HSE12s predicts that TiPdCuGa (F-43m) has a lowest zone-center optical phonon frequency (negative if imaginary) of 124.2 cm-1.